When the gas-phase reaction Zr(NMe2)3(StBu) → Zr(NMe2)3 + StBu is calculated with r²SCAN-D4//PBE0-D3(BJ) (remark: not checked against measurements), the BDE at 298 K is 366.3 kJ/mol.
When the gas-phase reaction SiCl(NH2)3 → SiCl(NH2)2 + NH2 is calculated with ωB97M-V//PBE0-D3(BJ) (remark: not checked against measurements), the BDE at 298 K is 474.7 kJ/mol, the reaction Gibbs free energy at 298 K and 1 bar is 423 kJ/mol, the reaction Gibbs free energy at 500 K and 1 bar is 387 kJ/mol and the reaction Gibbs free energy at 700 K and 1 bar is 353 kJ/mol.
We ran CCSD(T)//PBE0-D3(BJ) on the gas-phase reaction TaF4(NiPr2) → TaF4 + NiPr2 (remark: not checked against measurements) and found that its BDE at 298 K is 369.6 kJ/mol.
We ran ωB97M(2)//PBE0-D3(BJ) on the gas-phase reaction GaEt3(PMe3) → GaEt3 + PMe3 (remark: this method missed its lab check) and found that its BDE at 298 K is 79.5 kJ/mol.
When the gas-phase reaction GaMe2(OiPr) → GaMe2 + OiPr is calculated with CCSD(T)//PBE0-D3(BJ) (remark: not checked against measurements), the BDE at 298 K is 417.7 kJ/mol.
We ran r²SCAN-D4//PBE0-D3(BJ) on the gas-phase reaction BF3(py) → BF3 + pyridine (py: pyridine) (remark: this method missed its lab check) and found that its BDE at 298 K is 103.8 kJ/mol.
We ran r²SCAN-D4//PBE0-D3(BJ) on the gas-phase reaction GeMe3(SiCl3) → GeMe3 + SiCl3 and found that its BDE at 298 K is 300.7 kJ/mol.
We ran ωB97M(2)//PBE0-D3(BJ) on the gas-phase reaction BMe2(CH2tBu) → BMe2 + CH2tBu (remark: not checked against measurements) and found that its BDE at 298 K is 421.0 kJ/mol.